Computed values

Calculations on ZrCu₂Ga (#225) with DFT-LDA yield a lowest optical phonon at the zone centre (negative if imaginary) of 140.8 cm⁻¹. Calculations on MgHgGe₂As₄ (#82) (+2.4% strain applied along the [001] axis) with vdW-DF2 yield a lowest optical phonon at the zone centre (negative if imaginary) of 40.43 cm⁻¹. Calculations on CsRbAuI (#216) with DFT (PBEsol) yield a lowest optical phonon at the zone centre (negative if imaginary) of 37.25 cm⁻¹, a mean electronic relative permittivity of 4.206, a long-wavelength refractive index (mean over directions) of 2.051 and a birefringence (extraordinary less ordinary index) of 0.000. Calculations on MgRuIrSn (F-43m) with PET-OMat-S (machine-learned potential) yield a lowest optical phonon at the zone centre (negative if imaginary) of 141.3 cm⁻¹. Calculations on Cs₂YbCl₄ (#139) (+1.5% (001) biaxial strain, out-of-plane dimension fixed) with DFT (PBEsol) yield a lowest optical phonon at the zone centre (negative if imaginary) of 34.43 cm⁻¹. Calculations on MoO₃ (#173) (+2.4% (101̄0) biaxial strain, out-of-plane dimension fixed) with r2SCAN meta-GGA yield a lowest optical phonon at the zone centre (negative if imaginary) of 138.3 cm⁻¹, a mean electronic relative permittivity of 5.287 and a long-wavelength refractive index (mean over directions) of 2.299. When unstrained MoO3 (Pnma) is measured, the electronic permittivity is 5.31 and the refractive index is 2.3. With PET-MAD-S 1.6 (machine-learned potential), we obtain for PbZn₃Se₂STe (#8) (lattice fixed to that of CdZn₃Se₂STe) a lowest optical phonon at the zone centre (negative if imaginary) of 30.07 cm⁻¹. With PET-OMat-S (machine-learned potential), we obtain for Hg₃TeS₂ (#5) (lattice fixed to that of Cd₃TeS₂) a lowest optical phonon at the zone centre (negative if imaginary) of 25.12 cm⁻¹. With r2SCAN meta-GGA, we obtain for FeNiAl₂ (#123) (lattice fixed to that of FePdAl₂) a lowest optical phonon at the zone centre (negative if imaginary) of 167.7 cm⁻¹. Calculations on SrAgLiGe₂ (#119) with HSE06 hybrid DFT yield a lowest optical phonon at the zone centre (negative if imaginary) of 81.80 cm⁻¹. Calculations on TaWRu4Pt2 (I4/mmm) with r2SCAN meta-GGA yield a lowest optical phonon at the zone centre (negative if imaginary) of 34.44 cm⁻¹. With DFT (PBEsol), we obtain for Mg2Cd4ZnTe7 (R3m) a lowest optical phonon at the zone centre (negative if imaginary) of 16.75 cm⁻¹. With PET-MAD-S 1.6 (machine-learned potential), we obtain for MoSi2-type Zr2Pd (I4/mmm) (+3% shear strain between [110] and [001]) a lowest optical phonon at the zone centre (negative if imaginary) of 104.9 cm⁻¹. With HISS+SOC, we obtain for Li₂TlSbO₄ (#121) a lowest optical phonon at the zone centre (negative if imaginary) of 70.04 cm⁻¹. Calculations on Ge₂N₂O (#36) with r2SCAN+D3(BJ)-ATM yield a lowest optical phonon at the zone centre (negative if imaginary) of 143.6 cm⁻¹, a mean electronic relative permittivity of 3.845 and a long-wavelength refractive index (mean over directions) of 1.961. Experimentally, Ge2N2O (phase not stated) has a refractive index of 1.8 (film, GeO2 layer nitrided by long ammonia anneal). With DFT (PBEsol), we obtain for ScIn2GaO6 (P-6m2) a lowest optical phonon at the zone centre (negative if imaginary) of 76.83 cm⁻¹, a mean electronic relative permittivity of 4.672, a mean lattice thermal conductivity at 300 K of 12.59 W/(m K), a lattice thermal conductivity across the c axis at 300 K of 13.59 W/(m K), a lattice thermal conductivity along the c axis at 300 K of 10.59 W/(m K) and a mean lattice thermal conductivity at 300 K with a single isotope of each element of 12.62 W/(m K). Calculations on Li3H2F (P-3m1) with vdW-DF-cx yield a lowest optical phonon at the zone centre (negative if imaginary) of 206.4 cm⁻¹. With PET-OMat-S (machine-learned potential), we obtain for TiIr2Ga (P4/mmm) a lowest optical phonon at the zone centre (negative if imaginary) of 56.18 cm⁻¹. Calculations on La₄Pb₃GeO₄ (#107) with r2SCAN meta-GGA yield a lowest optical phonon at the zone centre (negative if imaginary) of 35.03 cm⁻¹. With PET-MAD-S 1.6 (machine-learned potential), we obtain for TaVWRu (#99) (-4.5% strain applied along the [110] axis) a lowest optical phonon at the zone centre (negative if imaginary) of 119.7 cm⁻¹. With r2SCAN meta-GGA, we obtain for In₅Al₂As₅Bi₂ (#160) a lowest optical phonon at the zone centre (negative if imaginary) of 18.67 cm⁻¹. Calculations on Rb₂MgH₄ (#139) with r2SCAN meta-GGA yield a lowest optical phonon at the zone centre (negative if imaginary) of 77.38 cm⁻¹, a mean electronic relative permittivity of 3.052, a long-wavelength refractive index (mean over directions) of 1.747 and a birefringence (extraordinary less ordinary index) of -0.038. Calculations on TaCu₂In (#225) (+2% (110) biaxial strain) with DFT (PBEsol) yield a lowest optical phonon at the zone centre (negative if imaginary) of 119.4 cm⁻¹. Calculations on InGaAl₂N₃As (#8) with r2SCAN meta-GGA yield a lowest optical phonon at the zone centre (negative if imaginary) of 126.3 cm⁻¹.